| compound | theory | remark | ΔE_seg (reference: most stable solute site in bulk Ru, negative = segregation favored) [eV] |
|---|---|---|---|
| Co diffusion along the Σ7 (0001) twist grain boundary in hcp Ru | RPBE | the same calculation in r2SCAN missed its lab check | -0.21 |